formula  symmetry  system  functional  remark  result
HfSc₃Ge₄Sb₄  I4mm  -  r2SCAN  doubtful  electronic density of states near the Fermi level (within about 0.4 eV) 0.491 states/eV per atom
Zr₆TiBi₂  P6̄2m  Hf atom occupying a Zr lattice site (14-fold site), 8.33% Hf  TM  -  electronic density of states near the Fermi level (within about 0.4 eV) 0.795 states/eV per atom
Ca2Pt2Sn  C2/m  In substituting for Sn, 1 in 6  rMS-RPBEl  -  electronic density of states near the Fermi level (within about 0.4 eV) 0.452 states/eV per atom
La₂Ru₅Si₄  Fmmm  Au atom occupying a Ru lattice site (site 2 of 3), 5% Au  PBEsol  -  electronic density of states near the Fermi level (within about 0.4 eV) 0.408 states/eV per atom
Nb₂WReSe₈  Pmm2  neutral vacancy on the Se sublattice (site 3 of 4), 24-atom cell  HSE06  -  electronic density of states near the Fermi level (within about 0.4 eV) 0.209 states/eV per atom; spin polarisation of the electronic states near the Fermi level -58.48 %; cell spin magnetic moment 3.977 Bohr magnetons; largest atomic spin magnetic moment 0.612 Bohr magnetons
Ti₂CoNiSi₂  Pmc2₁  -  PBEsol  doubtful: the average over energy may be far from the value at the Fermi level itself, and can even change the other way  electronic density of states near the Fermi level (within about 0.4 eV) 0.726 states/eV per atom
Zr₆MnPb₂  P6̄2m  -  WC  -  electronic density of states near the Fermi level (within about 0.4 eV) 1.074 states/eV per atom
LaAu₄AgGa₂  R3̄m  Pd atom occupying an Ag lattice site, 1 in 4  TM  -  electronic density of states near the Fermi level (within about 0.4 eV) 0.387 states/eV per atom
Ba₂Pt₃ZnSi₄  C222  -  vdW-DF-C09  -  electronic density of states near the Fermi level (within about 0.4 eV) 0.474 states/eV per atom
Zr₂VCoCu₂  C2/m  -  PBEsol+SOC  -  electronic density of states near the Fermi level (within about 0.4 eV) 1.117 states/eV per atom
BaCuSi  P2₁3  -  r2SCAN  -  electronic density of states near the Fermi level (within about 0.4 eV) 0.536 states/eV per atom
indium bismuthide  P4/nmm  P atom occupying a Bi lattice site, 25% P  MS-PBEl  -  electronic density of states near the Fermi level (within about 0.4 eV) 0.365 states/eV per atom
Ti₄C₃O  R3̄m  neutral vacancy on the Ti sublattice (next to 6 C), 32-atom cell  PBEsol  -  electronic density of states near the Fermi level (within about 0.4 eV) 0.224 states/eV per atom
Ti₃NbCo₂  P4/mmm  -  WC  -  electronic density of states near the Fermi level (within about 0.4 eV) 1.095 states/eV per atom
Pd₂Au₃Cu  C2/m  -  r²SCAN+SOC  -  electronic density of states near the Fermi level (within about 0.4 eV) 0.425 states/eV per atom
Pd3Au4Bi  I4/mmm  Ag substituting for Pd (next to 8 Au and 4 Pd), 1 in 15  r²SCAN+SOC  -  electronic density of states near the Fermi level (within about 0.4 eV) 0.417 states/eV per atom
Ag₃Cu₂  P4/mmm  -  r²SCAN+rVV10  -  electronic density of states near the Fermi level (within about 0.4 eV) 0.272 states/eV per atom
SrAu₃Sn₂  C2/m  -  r2SCAN  -  electronic density of states near the Fermi level (within about 0.4 eV) 0.300 states/eV per atom
Sr₄MoVO₈  Cmmm  neutral vacancy on the Sr sublattice (site 2 of 2), 28-atom cell  HSE06  -  electronic density of states near the Fermi level (within about 0.4 eV) 0.041 states/eV per atom; largest atomic spin magnetic moment 1.409 Bohr magnetons
Be12Nb  I4/mmm  neutral Be-on-Nb antisite, 52-atom cell  optB88-vdW  -  electronic density of states near the Fermi level (within about 0.4 eV) 0.179 states/eV per atom
CuBi  -  ultrathin sheet  optB88-vdW  -  electronic density of states near the Fermi level (within about 0.4 eV) 0.338 states/eV per atom
Ca3PtZn3  P-1  Hg substituting for Zn (9-fold site), 1 in 12  BEEF-vdW  -  electronic density of states near the Fermi level (within about 0.4 eV) 0.608 states/eV per atom
Cu7Sn  Fm-3m  neutral Cu-on-Sn antisite, 32-atom cell  PBEsol  -  electronic density of states near the Fermi level (within about 0.4 eV) 0.297 states/eV per atom
Sc₄Ir₂Au  R3̄m  Zn atom occupying an Au lattice site, 1 in 4  HSE06  -  electronic density of states near the Fermi level (within about 0.4 eV) 0.470 states/eV per atom
LuCuIn  P31m  Zr substituting for Lu, 1 in 9  LDA  -  electronic density of states near the Fermi level (within about 0.4 eV) 0.433 states/eV per atom
ScPt₆Zn  P4/mmm  Mg atom occupying a Zn lattice site, 1 in 4  r2SCAN  -  electronic density of states near the Fermi level (within about 0.4 eV) 0.673 states/eV per atom
palladium(II) fluoride  Pa3̄  -  optB88-vdW  -  electronic density of states near the Fermi level (within about 0.4 eV) 0.747 states/eV per atom
PtAu2  I4/mmm  -  r²SCAN+rVV10  -  electronic density of states near the Fermi level (within about 0.4 eV) 0.423 states/eV per atom
Mg₂Ga₉Al  P4/mmm  Zn atom occupying a Ga lattice site (site 1 of 4), 1 in 18  LDA  -  electronic density of states near the Fermi level (within about 0.4 eV) 0.361 states/eV per atom
SrPtAl₂Si  I4mm  neutral Sr interstitial, 25-atom cell  r2SCAN  -  electronic density of states near the Fermi level (within about 0.4 eV) 0.308 states/eV per atom
C15 TiCo2  Fd-3m  -  MS1  -  electronic density of states near the Fermi level (within about 0.4 eV) 1.276 states/eV per atom
Sr₂Ti₂AsSbOF₂  I4mm  S atom occupying an O lattice site, 1 in 4  HSEsol  doubtful: the cells may differ in a second way, such as a distortion that only some of them made, so their differences needn't come from the stated change  electronic density of states near the Fermi level (within about 0.4 eV) 0.116 states/eV per atom